Calculated properties

1. Ru(tmm)(CO)3 adsorbed on Ru(0001) precovered with 3.1 tmm per nm², 1.59 nm² cell, tmm: trimethylenemethane: optB88-vdW//rev-vdW-DF2 (remark: a rough estimate, and no saddle; the path's top lies elsewhere) molecular penetration barrier of the covering layer, gas-phase reference 0.91 eV